Calculated properties

Formula; System; Method; Remark; In-Br distance at the transition state (a bond that the reaction forms) [Å]; Scissile Br–H bond length in the transition structure [Å]
bare (111) surface of cubic bixbyite In₂O₃; "etch step *InBr2 + HBr(g) → *InBr2-Br + H (on 1 Br), where Br is shared with In (HBr splitting its H-Br bond; once the site has reacted with 2 HBr), periodic slab with a lateral area of 1.78 nm²"; r2SCAN+rVV10; "the reference surface relaxed to a lower form; the site starts with other ligands than the equation's"; 3.99; 1.58